Ti5Nb3C2N6 (Pm, no. 6) by r2SCAN meta-GGA → density of states within about 0.4 eV of the Fermi energy 0.384 states/eV per atom
Ni5Al2Ge (C2/m, no. 12) by DFT (PBEsol) (remark: doubtful: the average over energy may be far from the value at the Fermi level itself, and can even change the other way) → density of states within about 0.4 eV of the Fermi energy 0.576 states/eV per atom
Sr3La3Si4 (C2, no. 5), neutral silicon monovacancy (site 2 of 3), 30-atom supercell by r2SCAN+SOC → density of states within about 0.4 eV of the Fermi energy 0.518 states/eV per atom
LaIr2Al3 (P6/mmm, no. 191) by r2SCAN-L → density of states within about 0.4 eV of the Fermi energy 0.583 states/eV per atom
Mg3AuZn2 (P4/mmm, no. 123), substitutional cadmium impurity at the zinc site, substitution level 1/8 by optPBE-vdW → density of states within about 0.4 eV of the Fermi energy 0.312 states/eV per atom
BaPd5 (P6/mmm, no. 191), substitutional silver impurity at the palladium site (6-fold site), substitution level 1/30 by HSE06 hybrid DFT → density of states within about 0.4 eV of the Fermi energy 0.609 states/eV per atom
TaNb2Mo2Si10 (Fmmm, no. 69) by r2SCAN+SOC → density of states within about 0.4 eV of the Fermi energy 0.263 states/eV per atom
W11Mo5 (Pm, no. 6), neutral tungsten monovacancy (site 1 of 8), 32-atom supercell by r2SCAN meta-GGA → density of states within about 0.4 eV of the Fermi energy 0.474 states/eV per atom
Ge2Si7C (R3m, no. 160), neutral silicon monovacancy (site 1 of 7), 30-atom supercell by HSE06 hybrid DFT → density of states within about 0.4 eV of the Fermi energy 0.083 states/eV per atom
MnFe5Ge3 (P-31m), Ti substituting for Mn (8-fold site), 1 in 4 by r2SCAN meta-GGA → density of states within about 0.4 eV of the Fermi energy 0.668 states/eV per atom, spin polarization near EF -45.76 %, cell spin magnetic moment 56.25 Bohr magnetons, maximum local spin moment 3.320 Bohr magnetons
TaRu6Al5 (C2/m, no. 12), substitutional nickel impurity at the ruthenium site (next to 7 Al, 6 Ru and 1 Ta), substitution level 1/18 by r2SCAN+rVV10 → density of states within about 0.4 eV of the Fermi energy 0.552 states/eV per atom
V2W7 (P-3m1, no. 164) by DFT (PBEsol) → density of states within about 0.4 eV of the Fermi energy 0.437 states/eV per atom
LaYBi (P4/nmm, no. 129), neutral lanthanum monovacancy, 24-atom supercell by DFT (PBEsol) → density of states within about 0.4 eV of the Fermi energy 1.163 states/eV per atom
Sr3CoZnO6 (R-3c, no. 167), substitutional aluminum impurity at the zinc site, substitution level 1/4 by r2SCAN meta-GGA (remark: doubtful: the run may have ended in a false, metastable or unconverged electronic or spin state) → density of states within about 0.4 eV of the Fermi energy 0.295 states/eV per atom, spin polarization near EF -1.08 %, cell spin magnetic moment 0.706 Bohr magnetons
Co5NiCu2 (Pmm2, no. 25) by HSE06 hybrid DFT (remark: doubtful: the cells may be in different spin or electronic states, so their differences needn't come from the stated change) → density of states within about 0.4 eV of the Fermi energy 0.317 states/eV per atom, spin polarization near EF -30.14 %, maximum local spin moment 2.066 Bohr magnetons
Sc4Hf3ZrN8 (R-3m), C substituting for N (next to 2 Hf, 3 Sc and 1 Zr), 1 in 16 by SOGGA → density of states within about 0.4 eV of the Fermi energy 0.213 states/eV per atom